First-principles data

Compound & Symmetry & Case & Method & Mean outward shift of the defect site's first shell of neighbours [Å] & Largest shift of a host atom [Å] \\
\hline
Cu2O & Pn-3m & neutral Cu vacancy, 24-atom cell & PBEsol & -0.189 & 0.189 \\
CuAu-I ordered In$_{0.5}$Ga$_{0.5}$As & P$\bar{4}$m2 & In$_{\mathrm{Ga}}^{×}$ defect, 32-atom supercell & PBEsol & 0.128 & 0.128 \\